First-principles data

## EuP2Sn2 (space group R-3m)
r²SCAN+rVV10 results
spectral position of the reflectivity minimum: 560 nm
R at the reflectance dip: 42 %